Simulation summary

Task: estimate the r²SCAN+U shifted to the HSE06 gap result for Fe$_2$HNaO$_8$P$_2$ (P-1).
Answer: refractive index at 589 nm (at 14° from c) 1.59, refractive index at 589 nm (at 29° from a) 1.60 and refractive index at 589 nm (at 49° from b) 1.62

Task: estimate the r²SCAN+rVV10 result for C$_{16}$H$_{10}$BrN$_4$O$_3$Re (P-1).
Answer: nearest neighbours (C–H) 1.08 Å, nearest neighbours (C–O) 1.15 Å, nearest neighbours (C–N) 1.32 Å, nearest neighbours (C–C) 1.35 Å, nearest neighbours (Re–C) 1.90 Å and nearest neighbours (H–Br) 2.63 Å

Q: What does DFT-r2SCAN give for Cd$_3$KLiO$_4$ (Cm)?
A: The mean Bader basin volume (K) is 18.4 Å³, the mean Bader basin volume (Li) is 3.0 Å³, the mean Bader basin volume (Cd) is 17.7 Å³ and the mean Bader basin volume (O) is 15.2 Å³.

Task: estimate the DFT-r2SCAN result for Au$_3$Ca$_2$Ga$_4$Pd (P-4m2).
Answer: electrons per atom (filled shells, Pd 4d) 9.4, band centre from the Fermi level (filled shells, Pd 4d) -3.23 eV, electrons per atom (filled shells, Au 5d) 9.6, band centre from the Fermi level (filled shells, Au 5d) -5.33 eV, electrons per atom (filled shells, Ga 4s) 1.4 and band centre from the Fermi level (filled shells, Ga 4s) -6.54 eV

Task: estimate the r²SCAN+rVV10 result for In$_2$MgS$_4$ (R-3m).
Answer: quadrupole coupling size (In) 211 MHz and highest NQR line (In) 35.2 MHz

Q: What does DFT-r2SCAN give for IrTi$_6$Zn (Pm-3)?
A: The states at the Fermi level per eV per atom of its element (Ti 3d) is 0.83, the states at the Fermi level per eV per atom of its element (Ir 5d) is 0.24 and the states at the Fermi level per eV per atom of its element (Zn 3d) is 0.030.

Task: estimate the DFT-r2SCAN result for CoIr$_9$Mn$_2$ (P4/mmm).
Answer: formation energy -0.15 eV per atom

Task: estimate the DFT-r2SCAN result for GdAg6O8Cl (Fm-3m).
Answer: field gradient Vzz (Ag) 4.07 ×10²¹ V/m², field gradient's asymmetry (Ag) 0.56, field gradient Vzz (Gd) 0.00 ×10²¹ V/m², field gradient Vzz (Cl) 0.00 ×10²¹ V/m², field gradient Vzz (O) -12.3 ×10²¹ V/m² and field gradient's asymmetry (O) 0.00

Q: What does r²SCAN+U give for AsCo$_3$O$_8$ (C2/m)?
A: The shear modulus is 81.7 GPa, the Young's modulus is 202 GPa, the Poisson ratio is 0.24, the density is 5.10 g/cm³, the hydrostatic bulk modulus is 126 GPa and the universal anisotropy index is 0.55.

Task: estimate the r²SCAN+rVV10 result for C$_{10}$H$_9$Mo$_2$N$_3$O$_8$ (P-1).
Answer: mean electron effective mass 5.50 electron masses

Q: What does r²SCAN+rVV10 give for Er$_2$PmRb$_3$S$_6$ (C2/m)?
A: The hole mass (along a) is 0.65 m_e, the hole mass (along b) is 0.65 m_e and the hole mass (normal to the ab plane) is 4.4 m_e.

Task: estimate the DFT-r2SCAN result for NiSn$_2$ (P-1).
Answer: interband ε2 (3 eV) 18 and interband ε2 (5 eV) 6.8

Q: What does DFT-r2SCAN give for AsMnPd (P-62m)?
A: The bulk modulus is 119 GPa.

Q: What does DFT-r2SCAN give for Ba$_2$SrZn$_6$ (P6/mmm)?
A: The states at the Fermi level per eV per atom of its element (Ba 5d) is 1.12, the states at the Fermi level per eV per atom of its element (Sr 4d) is 0.75 and the states at the Fermi level per eV per atom of its element (Zn 3d) is 0.005.

Q: What does DFT-r2SCAN give for Sc$_6$SiTe$_2$ (Pnma)?
A: The shear modulus is 50.1 GPa, the Young's modulus is 123 GPa, the Poisson ratio is 0.23, the density is 4.47 g/cm³, the hydrostatic bulk modulus is 74.6 GPa and the universal anisotropy index is 0.23.

Task: estimate the DFT-r2SCAN result for Ca$_2$F$_6$Pd (P4$_2$/mnm).
Answer: electron density of states mass 40 m_e, effective density of conduction states at 300 K 6.2e+21 per cm³, distance to the next conduction band of its spin 0.00 eV, hole density of states mass 33 m_e, effective density of valence states at 300 K 4.7e+21 per cm³ and distance to the next valence band of its spin 0.00 eV

Task: estimate the DFT-r2SCAN result for BrHg$_4$In (P-1).
Answer: sunlight absorbed by an opaque piece 51 %, daylight through a 10 nm film 23 %, width of hyperbolic range 0.00 eV and mean interband ε2 from 800 to 2500 nm 14

Task: estimate the DFT-r2SCAN result for As$_2$Pd$_3$Pt (Cmc2$_1$).
Answer: reflectance (450 nm) 54 %, reflectance (550 nm) 55 %, reflectance (633 nm) 57 % and reflectance (650 nm) 58 %

Q: What does r²SCAN + SOC give for Ca$_3$Ni$_7$Pd$_2$ (R-3m)?
A: The magnetic anisotropy constant is -0.12 MJ/m³, the magnetic anisotropy energy is -0.019 meV per magnetic atom and the spin magnetisation is 0.18 T.

Task: estimate the DFT-r2SCAN result for ordered Hf$_{1.5}$Zr$_{0.5}$Pd (P4mm).
Answer: field gradient Vzz (Zr) 2.35 ×10²¹ V/m², field gradient's asymmetry (Zr) 0.00, quadrupole coupling size (Zr) 9.99 MHz and highest NQR line (Zr) 3.00 MHz

Q: What does DFT-r2SCAN give for C$_2$TaTi$_2$ (C2/c)?
A: The elastic constant (C11) is 436 GPa, the elastic constant (C12) is 94.9 GPa, the elastic constant (C13) is 132 GPa, the elastic constant (C22) is 344 GPa, the elastic constant (C23) is 92.1 GPa and the elastic constant (C33) is 414 GPa.

Task: estimate the DFT-r2SCAN result for AgHfPt$_2$ (I4/mmm).
Answer: volume 16.6 Å³ per atom

Task: estimate the DFT-r2SCAN result for LaPd4In2Al (R-3m).
Answer: interband ε2 (0.5 eV) 68, interband ε2 (0.75 eV) 41, interband ε2 (1 eV) 37, interband ε2 (1.25 eV) 20, interband ε2 (1.5 eV) 15 and interband ε2 (2 eV) 6.6

Q: What does DFT-HSE06 give for CdGeO3 perovskite (Pnma)?
A: The calculated band gap is 2.94 eV.